We ran r²SCAN+rVV10 with HSE06 band edges on a Mg vacancy (V_Mg) in ordered Mg₀.₅Cd₀.₅GeAs₂ (I4̄, #82) (in the growth that favours it most) and found that its formation energy (EF = Eg/2) is 1.43 eV.